DFT results

| Compound | Space group | Case | Functional | Remark | Result |
|---|---|---|---|---|---|
| AlAs (F-43m) with S on 3.12% of the As sites (6.8×10²⁰ cm⁻³) | - | periodic array of neutral dopants, at the undoped r2SCAN lattice, no spin-orbit coupling | r2SCAN | the same calculation in HSE06 missed its lab check | theoretical Δ(EC − EV) of the pristine host with the same density n of jellium-compensated electrons -0.010 eV; electron optical mass in the jellium-doped pure host at equal carrier density 0.408 m_e; Drude plasma frequency of the pristine host with the same electron concentration and a uniform compensating background 1.52 eV |
| α-cristobalite SiO2(101) surface with 4.9 single silanol groups/nm² | - | reaction Sn-O-H* + Zr(NMe2)4 → Sn-O-Zr(NMe2)3* + HNMe2 (next cycle's ligand exchange; following O-H* + SnCl4 → O-SnCl3* + HCl and then O-SnCl3* + H2O → O-SnCl2(OH)* + HCl and then O-SnCl2(OH)* + H2O → O-SnCl(OH)2* + HCl and then O-SnCl(OH)2* + H2O → O-Sn(OH)3* + HCl; the grafted Sn is bonded to one O and one OH of the surface), 1.63 nm² supercell | rev-vdW-DF2//r²SCAN+rVV10 | not checked against measurements; the starting surface has a lower form | E_ads before reaction (negative = bound) -2.37 eV; reaction energy with reactants and products at infinite separation -1.83 eV; energy change on going from infinitely separated reactants to surface-bound products, before any desorb -3.02 eV; energy change on desorption of the product molecule (adsorbed → gas) 1.19 eV |
| amorphous InGaZnO4 cooled from the melt at 3 K/ps | - | In atom (bonded to 6 O; 3.40 Å from the defect) at an O vacancy with one H 4.4 Å away (charge +1; as H on metal; the missing O was bonded to 2 Ga and 1 Zn; the metals nearest to the vacant site are Ga at 1.8 Å, Ga at 2.0 Å, Zn at 2.7 Å, Zn at 2.9 Å and Zn at 3.2 Å) | LAK on r²SCAN geometries | such values missed their lab check, which had only other elements; a learned potential made the glass | ¹¹⁵In quadrupolar coupling constant C_Q -135 MHz |
| zircon (O4SiZr) | - | substitutional P impurity at the Si site, charge -1, atom: O with 1 P at 1.56 Å and 2 Zr at 2.22 to 2.26 Å, 1.6 Å from the defect | HSE06 ΔSCF on r²SCAN geometries | such values missed their lab check | ΔBE(O 1s) vs. defect-free bulk 0.25 eV |
| the gas-phase protolysis HfF3I + HI → HfF2I2 + HF | - | - | ωB97X-D3(BJ) | - | entropy of reaction at 298 K and 1 bar -4.4 J/(mol K); ZPE contribution to the enthalpy of reaction 6.8 kJ/mol |
| TaSi2 (tantalum silicide) | P6_222, #180 | B diffusing interstitially | PBEsol on rescaled r²SCAN geometries | not checked against measurements | 3D migration energy barrier Em without zero-point correction 2.13 eV; energy barrier to diffusion in 3D with zero-point vibrational energy from r2SCAN 2.11 eV |
| Cu-Al compound CuAl2 | I4/mcm, #140 | Si randomly substituted for Al, c = 2.9/100 per lattice site, or 4% relative to Al sites only, static ions, directional average | LDA + Kubo-Greenwood on PBEsol geometries | may be somewhat high, as the method gives the perfect crystal a resistivity too | residual electrical resistivity 4.2 μΩ-cm; residual resistivity per unit defect concentration 1.5 μΩ cm per % of sites |
| clean wz-ZnO(10-10) surface | - | O atom (in C5HF6O2; bonded to C, and to Zn of the surface; one of 2 alike) of reacted hexafluoroacetylacetone (enol) (split into C5HF6O2 (on Zn) and H (on O)), θ = 0.75 nm⁻² | r²SCAN+rVV10 | other products may be lower | d_O-C 1.26 Å; adsorbate–substrate bond distance d(O–Zn) 1.98 Å; perpendicular height above the outermost heavy atom of the adsorbate-free substrate 1.7 Å |
| fluorinated m-HfO2(-111) with 18.3 F/nm² | - | ligand transfer F* + PCl3 → Cl* + PFCl2, which hands Cl to a top Hf atom (originally bonded to 5 F and 3 O), 1.31 nm² surface cell | ωB97M-V//r²SCAN+rVV10 | not checked against measurements; other bonds change too; the product has a lower form; the starting site has a lower form; the surface is metastable, as it has a lower form | ΔE (separated reactants → separated products) 0.87 eV; energy of the desorbed gaseous product relative to its adsorbed state 0.89 eV |
| IrSi (iridium silicide) | Pnma, #62 | Sb solute, Δμi ≤ 0 and vacancy E_f ≥ 0 as the only bounds on the rich limits, no limits from other compounds | optB86b-vdW on r²SCAN geometries | not checked against measurements | equilibrium interstitial diffusion activation energy Q in the Ir-rich limit, measured from its lowest-energy site 5.38 eV; equilibrium interstitial diffusion activation energy Q in the Si-rich limit, measured from its lowest-energy site 4.08 eV |
| solid Sn(C12H28NP2SeTe)2 (C12H28NP2SeTe has SMILES CC(C)P(=[Se])(N=P([Te-])(C(C)C)C(C)C)C(C)C) | - | molecular crystal, space group P21/c, Z = 4 in the primitive cell | rev-vdW-DF2 | - | ρ 1.845 g cm⁻³; lattice constant along the unique axis 9.966 Å |
| protonolysis reaction TaH2I3(g) + H2(g) → TaH3I2(g) + HI(g) | - | - | PBE0-D3(BJ)//ωB97X-D3(BJ) | the same calculation in ωB97M-V missed its lab check on transition metals' reaction enthalpies | ΔrH(298 K) 145.6 kJ/mol |